Simulation summary

Compound & Space group & Case & Theory & Result \\
\hline
Pb$_8$Ti$_7$GeO$_{24}$ & #221 & - & HSE & volume per atom 12.0 Å³ per atom \\
Tb$_2$Co$_2$In & #65 & (061)-oriented surface & r²SCAN & surface formation energy 1.26 J/m² \\